Simulation summary

crystal	space group	system	method	remark	result
Mn10FeOs	P1	-	r²SCAN	doubtful	⟨dNN⟩ 2.394 angstrom
Ag₉Cu	P4/mmm	(110) face, 8.1 Å film	r²SCAN	-	⟨dNN⟩ 2.784 angstrom; slab thickness between the outermost nuclei 6.136 angstrom; shortest nearest-neighbor distance 2.564 angstrom
AlP3	-	(10-11) film, about 10 Å thick, with In for the outermost Al	GGA-PBEsol	-	⟨dNN⟩ 2.275 angstrom; distance between the outermost atomic planes 7.609 angstrom; nearest-neighbour separation between a substitutional atom and the host film 2.501 angstrom
CdSiPAs	Cc	(010) face, 12.2 Å film	HSE06	-	⟨dNN⟩ 2.352 angstrom; slab thickness between the outermost nuclei 11.36 angstrom; shortest nearest-neighbor distance 2.220 angstrom
Ca₂AuBi	Fm3̄m	(110) face, 10.6 Å film	r²SCAN	-	⟨dNN⟩ 3.137 angstrom; slab thickness between the outermost nuclei 8.412 angstrom; shortest nearest-neighbor distance 3.035 angstrom
CrPd₃Au	C2/c	(001) face, 9.0 Å film	r²SCAN	not the ground state	⟨dNN⟩ 2.731 angstrom; slab thickness between the outermost nuclei 6.989 angstrom; shortest nearest-neighbor distance 2.683 angstrom
WCrFeAl	F4̄3m	(110) face, 4.1 Å film	GGA-PBEsol	-	⟨dNN⟩ 2.415 angstrom; slab thickness between the outermost nuclei 2.503 angstrom; shortest nearest-neighbor distance 2.357 angstrom
PdTl₂F₆	P3̄m1	(101̄0) face, 10.2 Å film	HSE06	-	⟨dNN⟩ 2.114 angstrom; slab thickness between the outermost nuclei 8.476 angstrom; shortest nearest-neighbor distance 1.885 angstrom
Sr₂FeTaO₆	-	thin film exposing the (010) face, about 11 Å thick, with S for the outermost O	GGA-PBEsol	-	⟨dNN⟩ 2.079 angstrom; distance between the outermost atomic planes 11.84 angstrom; nearest-neighbour separation between a substitutional atom and the host film 2.106 angstrom
BaAgSi	Immm	(100) face, 4.5 Å film	r²SCAN	-	⟨dNN⟩ 2.720 angstrom; slab thickness between the outermost nuclei 2.708 angstrom; shortest nearest-neighbor distance 2.265 angstrom
Hf₆AgSb₂	-	thin film exposing the (101̄0) face, about 13 Å thick (on the ordered crystal's own axes), with Ti for the outermost Hf	GGA-PBEsol	-	⟨dNN⟩ 2.813 angstrom; distance between the outermost atomic planes 11.16 angstrom; nearest-neighbour separation between a substitutional atom and the host film 2.852 angstrom
Sm₂O₂S	P3̄m1	(101̄1) face, 8.9 Å film	GGA-PBEsol	-	⟨dNN⟩ 2.313 angstrom; slab thickness between the outermost nuclei 7.739 angstrom; shortest nearest-neighbor distance 2.115 angstrom
ZrTiO₄	P2₁	(001) face, 5.1 Å film	r²SCAN	-	⟨dNN⟩ 1.886 angstrom; slab thickness between the outermost nuclei 4.343 angstrom; shortest nearest-neighbor distance 1.860 angstrom
Nb₃TeI₇	P3m1	2D sheet, 3 layers	r2SCAN+D3(BJ)	-	⟨dNN⟩ 2.812 angstrom; distance between the outermost atomic planes 17.91 angstrom; average spacing between neighboring layers 6.985 angstrom
CaAu2Al	Pnma	(100) surface, 3.7 Å film	r²SCAN	-	⟨dNN⟩ 2.678 angstrom; slab thickness between the outermost nuclei 2.236 angstrom; shortest nearest-neighbor distance 2.568 angstrom
ZrNiSi	P4/nmm	(001) surface, 6.3 Å film	r²SCAN	-	⟨dNN⟩ 2.497 angstrom; slab thickness between the outermost nuclei 3.884 angstrom; shortest nearest-neighbor distance 2.394 angstrom
Sc₂NiAl₄Ge₂	I4/mmm	(101) face, 7.8 Å film	r²SCAN	-	⟨dNN⟩ 2.534 angstrom; slab thickness between the outermost nuclei 7.111 angstrom; shortest nearest-neighbor distance 2.376 angstrom
V₂MoS₆	C2/m	2D sheet, 1 layer	r2SCAN+D3(BJ)	-	⟨dNN⟩ 2.310 angstrom; distance between the outermost atomic planes 3.147 angstrom; lattice parameter a 3.186 angstrom; b lattice parameter 16.63 angstrom
Pd₂Cu₃Ga₈	Cmmm	(010) face, 12.3 Å film	r²SCAN	-	⟨dNN⟩ 2.493 angstrom; slab thickness between the outermost nuclei 11.77 angstrom; shortest nearest-neighbor distance 2.422 angstrom
Mg₃RuRh₂Sn₃	P6̄2m	(101̄0) face, 19.5 Å film	r²SCAN	-	⟨dNN⟩ 2.712 angstrom; slab thickness between the outermost nuclei 18.04 angstrom; shortest nearest-neighbor distance 2.608 angstrom
MgAg3Zn3	P63/m	(10-10) surface, 13.0 Å film	r²SCAN	-	⟨dNN⟩ 2.674 angstrom; slab thickness between the outermost nuclei 12.28 angstrom; shortest nearest-neighbor distance 2.594 angstrom
Ir4Zn5	I4/mmm	(110) surface, 16.9 Å film	r²SCAN	-	⟨dNN⟩ 2.596 angstrom; slab thickness between the outermost nuclei 15.65 angstrom; shortest nearest-neighbor distance 2.493 angstrom
WTiO₄	P2₁	(001) face, 15.2 Å film	r²SCAN	-	⟨dNN⟩ 1.932 angstrom; slab thickness between the outermost nuclei 17.27 angstrom; shortest nearest-neighbor distance 1.696 angstrom
FePdSb₄	P2₁/c	(001) face, 6.4 Å film	GGA-PBEsol	-	⟨dNN⟩ 2.562 angstrom; slab thickness between the outermost nuclei 4.032 angstrom; shortest nearest-neighbor distance 2.539 angstrom
Ti2CrIr	Fm-3m	(110) surface, 6.4 Å film	r²SCAN	-	⟨dNN⟩ 2.601 angstrom; slab thickness between the outermost nuclei 4.426 angstrom; shortest nearest-neighbor distance 2.521 angstrom
FeCoNi	Pnma	(001) face, 3.7 Å film	GGA-PBEsol	-	⟨dNN⟩ 2.316 angstrom; slab thickness between the outermost nuclei 2.462 angstrom; shortest nearest-neighbor distance 2.283 angstrom
Mg₄In₄Sn	I4/mmm	(001) face, 4.4 Å film	r²SCAN	-	⟨dNN⟩ 2.966 angstrom; slab thickness between the outermost nuclei 2.628 angstrom; shortest nearest-neighbor distance 2.901 angstrom
ZrNiB₄	Cmmm	(110) face, 11.2 Å film	r²SCAN	-	⟨dNN⟩ 1.907 angstrom; slab thickness between the outermost nuclei 9.950 angstrom; shortest nearest-neighbor distance 1.663 angstrom
NiTa₂Se₆	C2/m	2D sheet, 2 layers	r2SCAN+D3(BJ)	-	⟨dNN⟩ 2.447 angstrom; distance between the outermost atomic planes 10.01 angstrom; average spacing between neighboring layers 6.263 angstrom
Zr₃GeO	Cmcm	(100) face, 3.5 Å film	r²SCAN	-	⟨dNN⟩ 2.249 angstrom; slab thickness between the outermost nuclei 2.344 angstrom; shortest nearest-neighbor distance 2.076 angstrom
Zr₅FeZn₄	P4/mmm	(110) face, 9.2 Å film	r²SCAN	-	⟨dNN⟩ 2.797 angstrom; slab thickness between the outermost nuclei 7.219 angstrom; shortest nearest-neighbor distance 2.629 angstrom
Pt4Pd4Bi	I4/mmm	(100) surface, 4.2 Å film	r²SCAN	-	⟨dNN⟩ 2.706 angstrom; slab thickness between the outermost nuclei 2.731 angstrom; shortest nearest-neighbor distance 2.595 angstrom